When Se on Ru's site at the intrinsic stacking fault on (111) in Ru (Fm-3m) is calculated with r²SCAN (VASP), the Bader charge of Se (on the site nearest the fault plane) is -0.3 e, the shortest Se-Ru distance (on the site nearest the fault plane) is 2.697 Å, the displacement of Se off its site (on the site nearest the fault plane) is 0.05 Å, the Bader charge of Se (far from the fault) is -0.4 e, the shortest Se-Ru distance (far from the fault) is 2.747 Å and the displacement of Se off its site (far from the fault) is 0.00 Å.

When Se substituting for Si at the (110) stacking fault in tetragonal tungsten silicide (WSi2) (I4/mmm, #139) (R = 1/4[1-11]) is calculated with r2SCAN, the Bader charge of Se (on the site nearest the fault plane) is -0.68 e, the distance from Se to its nearest atom (on the site nearest the fault plane) is 2.599 Å, the Bader charge of Se (far from the fault) is -0.67 e, the distance from Se to its nearest atom (far from the fault) is 2.609 Å and the relaxation volume (far from the fault) is 4.8 Å³.

When P on Se's site next to a vacancy of Se in 2H-WSe2 (P63/mmc) (2H polytype, at the measured lattice, charge -1) is calculated with r2SCAN, the Bader charge of Se (one atom 5.5 Å from the defect's centre) is -0.57 e.

When Se on As's site at the coherent twin boundary on (111) in BAs (F-43m) (a rotation twin, charge +1) is calculated with r²SCAN (VASP), the Bader charge of Se (on the site nearest the fault plane) is -0.7 e, the shortest Se-B distance (on the site nearest the fault plane) is 2.122 Å, the displacement of Se off its site (on the site nearest the fault plane) is 0.00 Å, the Bader charge of Se (far from the fault) is -0.7 e, the shortest Se-B distance (far from the fault) is 2.120 Å and the displacement of Se off its site (far from the fault) is 0.00 Å.

When a Se atom (in HSe; bonded to H, and to Al of the surface) of reacted H2Se (split into HSe (on Al) and H (on O)) on bare α-Al2O3(0001) (coverage 0.73 per nm²) is calculated with r²SCAN on r²SCAN+rVV10 geometries (remark: other products may be lower), the Bader charge of Se (ground state) is -0.68 e, the Bader charge of Se (with the core hole, counting its charge) is -0.19 e and the adsorbate's gain of Bader electrons with the core hole (which overstates the charge transfer) is 0.16.

We ran r²SCAN (VASP) on Se on Sb's site at the antiphase boundary on (110) in GaSb (F-43m) (charge +1) and found that its Bader charge of Se (on the site nearest the fault plane) is -0.7 e, its shortest Se-Ga distance (on the site nearest the fault plane) is 2.646 Å, its displacement of Se off its site (on the site nearest the fault plane) is 0.05 Å, its Bader charge of Se (far from the fault) is -0.7 e, its shortest Se-Ga distance (far from the fault) is 2.628 Å and its displacement of Se off its site (far from the fault) is 0.00 Å.

We ran r²SCAN on r²SCAN+rVV10 geometries on a Se atom (in HSe; bonded to H, and to Hf of the surface; accepting an H bond from O) of reacted H2Se (split into HSe (on Hf) and H (on O)) on hydroxylated monoclinic HfO2(-111) surface (2.3 terminal OH/nm², 2.3 bridging OH/nm²) (adsorbed at a surface density of 0.76 × 10¹⁴ per cm²) (remark: other products may be lower) and found that its Bader charge of Se (ground state) is -0.53 e, its Bader charge of Se (with the core hole, counting its charge) is -0.15 e and its adsorbate's gain of Bader electrons with the core hole (which overstates the charge transfer) is 0.29.

When a Se atom (bonded to 2 H, and to Ir of the surface) of intact adsorbed H2Se on (2×2)-O_fcc/Ir(111) at θ_O = 0.25 (adsorbed at a surface density of 0.98 × 10¹⁴ per cm²) is calculated with r²SCAN on r²SCAN+rVV10 geometries, the Bader charge of Se (ground state) is 0.37 e, the Bader charge of Se (with the core hole, counting its charge) is 0.23 e and the adsorbate's gain of Bader electrons with the core hole (which overstates the charge transfer) is 0.67.

We ran r²SCAN (VASP) on Se on Si's site at the stacking fault (4,1) on (0001) in SiC (P63mc) (4H polytype, Zhdanov numbers counted towards the Si face, charge 0) and found that its Bader charge of Se (on the site nearest the fault plane) is 0.4 e, its shortest Se-C distance (on the site nearest the fault plane) is 1.942 Å, its displacement of Se off its site (on the site nearest the fault plane) is 0.52 Å, its Bader charge of Se (far from the fault) is 0.7 e, its shortest Se-C distance (far from the fault) is 1.989 Å and its displacement of Se off its site (far from the fault) is 0.05 Å.

We ran r²SCAN (VASP) on selenium on an arsenic site at a coherent twin boundary (CTB) on (111) in cubic gallium arsenide (GaAs) (F-43m, #216) (rotation twin, q = +1) and found that its Bader charge of Se (on the site nearest the fault plane) is -0.7 e, its shortest Se-Ga distance (on the site nearest the fault plane) is 2.566 Å, its displacement of Se off its site (on the site nearest the fault plane) is 0.00 Å, its Bader charge of Se (far from the fault) is -0.7 e, its shortest Se-Ga distance (far from the fault) is 2.566 Å and its displacement of Se off its site (far from the fault) is 0.00 Å.